When LaNpN3 (Pnma) is calculated with DFT-r2SCAN, the energy above hull is 0.0 meV/atom, the cohesive energy is 6.09 eV/atom, the density is 9.30 g/cm³ and the formation energy with spin-orbit coupling is -1.600 eV/atom.